r²SCAN+rVV10//rev-vdW-DF2 predicts that the reaction Ru(acac)2(CO)2* → Ru(CH3C(O)CHC(CH2)O)(acac)(CO)2* + H* on Ru(0001) precovered with 12.6 Si per nm² (1.59 nm² cell, acac: acetylacetonate) (remark: the same calculation in rev-vdW-DF2 missed its lab check on clean surfaces' barriers; the layer has a lower arrangement that the search missed; the barrier may be far too high, as the path may not begin at the reactant's lowest pose; the surface itself rearranges; the layer rearranges into a lower form than its reference; the search may have missed a lower arrangement of the layer; only an estimate, as no saddle converged) has an energy of the transition state relative to the gas-phase reactant of -0.53 eV.
r²SCAN+rVV10//rev-vdW-DF2 predicts that the reaction MoCl5* → MoCl4* + Cl* on Mo(110) precovered with 3.6 C2H5 per nm² (1.12 nm² cell) (remark: the same calculation in rev-vdW-DF2 missed its lab check on clean surfaces' barriers; only an estimate, as no saddle converged; further bonds break past the saddle) has an energy of the transition state relative to the gas-phase reactant of -6.05 eV.